{"formula": "TiZrTa2Si2", "sg": "No. 107", "xc": "DFT (PBEsol)", "elastic constant C33 [GPa]": 341.3, "elastic constant C44 [GPa]": 74.91, "Poisson's ratio (Hill average)": 0.350}
{"formula": "Be2Zn4S5Se", "sg": "No. 156", "xc": "DFT (r2SCAN)", "static permittivity": 8.4}